Simulation summary

## monolayer α-In2Se3 (tetrahedral In down) on Au(111)
r2SCAN+rVV10 results
unrelaxed work of separation: 0.518 J/m²
spacing: 2.84 Å
work function of the contact: 5.19 eV
change of vacuum level on adding the sheet: 0.657 eV